Computed values

crystal, case, theory, remark, shortest bond from adsorbate O to surface Mo [Å], longest C-H bond length within the adsorbate [Å], C-O bond length within the adsorbate [Å], O-H bond length within the adsorbate [Å]
CH3OH adsorbed on Br-precovered Mo(110) with 5.3 Br atoms per nm², 1.12 nm² cell, rev-vdW-DF2, "the layer rearranges into a higher form than its reference, and a lower one may exist", 2.24, 1.10, 1.45, 0.98